Crystal, Space group, Method, Density [g/cm³], Nearest-neighbor distance averaged over all atoms [Å], a-axis lattice constant [Å], Angle β between the conventional lattice vectors a and c [degrees], ⟨d⟩ from the Sr site to its 4 NNs [Å]
SrSnO2, P21/m, rev-vdW-DF2, 4.922, 2.158, 5.378, 106.3, 2.482